DFT results

| formula | symmetry | theory | result |
|---|---|---|---|
| ordered TaPdGe0.5Si0.5 | #26 | HSE06 | density of states within about 0.4 eV of the Fermi level 0.405 states/eV per atom |
| Cu4Ni3Ir | #35 | r2SCAN | calculated band gap 0.00 eV |